First-principles data

* CsCl-type ScRu, under an applied pressure of 4 GPa: TPSS (remark: without LO-TO splitting) top zone-centre optical mode 234 1/cm
* L10 NiFe: PBEsol magnetic moment 1.58 μB/atom; vs experimental value: Fe0.5Ni0.5 (alloy, Fm-3m): saturation moment per atom 1.56 μB (single crystal, 300 K, disordered, volume magnetization)
* ZrTaCN (space group P4/mmm): r²SCAN C13 123.1 GPa, C33 575.0 GPa, C44 155.1 GPa, VRH Poisson's ratio 0.236, aggregate compressional wave velocity VP 7.172 km s⁻¹, aggregate shear-wave velocity VS 4.214 km s⁻¹
* cadmium silicon phosphide (space group I-42d), in the CdSiAs2 lattice: r²SCAN hole effective mass (harmonic mean over directions) 0.248 m_e; vs experimental value: unstrained CdSiP2 (chalcopyrite, I-42d): hole mass 0.7 m_e
* Ir2NiSi6 (space group P-3m1): PET-OMat-S (machine-learned potential) bulk modulus B0 165 GPa
* ordered CdS0.5Te0.5 (space group R3m): PET-OMAD-S (machine-learned potential) isotropic shear modulus μ (Hill approximation) 13.58 GPa, Hill Young's modulus EH 37.18 GPa, C11 70.93 GPa, C12 36.09 GPa, C13 32.52 GPa, C33 80.66 GPa
* Ti4CrMoN6 (space group C2/m): PBEsol lattice constant a 5.143 Å, b-axis length 8.910 Å, unit-cell edge length c 5.138 Å, calculated density 6.344 g/cc, average nearest-neighbor distance ⟨dNN⟩ 2.069 Å, conventional-cell β 109.7 degrees
* chalcopyrite ZnGeAs2 (space group I-42d): r²SCAN bulk modulus B0 71 GPa
* ordered Sn0.375Ge0.0625Si0.5625 (space group R3m), -0.5% uniaxial deformation along [11-20]: PBEsol energy difference ΔE with respect to the unstrained lattice 0.073 meV/atom, longitudinal stress in uniaxial tension (+) or compression (−) -0.257 GPa
* PbSiGe2 (space group P3m1): PBEsol DOS within ~0.4 eV of EF 0.163 states/eV per atom
* Au7Cu (space group C2/m), +1% biaxial strain parallel to (100): PBEsol (remark: doubtful: the k-mesh, or the interpolation on it, may be too coarse) DOS within ~0.2 eV of EF 0.264 states/eV per atom
* Na6SiSe (space group P-6m2): PBEsol DOS within ~0.2 eV of EF 0.269 states/eV per atom
* CaFCl (space group F-43m): PBEsol calculated minimum direct energy gap 6.176 eV
* ZnGeSi2O7 (space group C2): rigid-ion Morse (force field) lowest ω_opt(Γ) (< 0 if imaginary) 55.74 1/cm
* CdZnSn2O6 (space group R3): PBEsol lattice constant a 5.399 Å, unit-cell edge length c 14.37 Å, calculated density 7.019 g/cc, average nearest-neighbor distance ⟨dNN⟩ 2.061 Å, smallest first-neighbour distance of zinc 2.050 Å, maximum distance from Zn to its first-shell neighbors 2.286 Å
* Al2NAs (space group P-4m2): LAK mean atomic volume 15.9 Å³ per atom